Calculated properties

Task: estimate the r2SCAN+rVV10 result for Ba2TeO5 (space group C2/c, #15).
Answer: magnetic moment 0.0 μB/atom

Task: estimate the r2SCAN+rVV10, harmonic result for zinc-blende AlAs (space group F-43m, #216) (element: Al).
Answer: root-mean-square displacement of Al along one axis at 298 K by r2SCAN 0.09 Å

Task: estimate the r²SCAN result for NiHoC2 (space group Amm2, #38).
Answer: bulk modulus 173 GPa

Task: estimate the r²SCAN result for the (0001) surface of Fe4CoAl2 (space group R-3m).
Answer: work function 4.3 eV

Task: estimate the r²SCAN result for BeCd3S4 (space group I-42m, #121).
Answer: lattice thermal conductivity in its best direction at 300 K by the Boltzmann equation in r2SCAN 6.72 W/(m K) and rise in the lattice thermal conductivity in r2SCAN at 300 K with one isotope of each element 3.08 %

Q: What does HSE06 give for CuSrTeF (space group P4/nmm, #129)?
A: The computed least direct gap is 2.61 eV, the density is 5.89 g/cm³ and the energy above competing phases is -15 meV/atom.

Task: estimate the r2SCAN+rVV10 result for PbCl2-type BaBrCl (space group Pnma, #62).
Answer: formation energy -2.8 eV/atom

Task: estimate the r²SCAN result for the (100) facet of Cu2BaSb2 (space group P4/nmm, #129).
Answer: surface energy 0.6 J/m2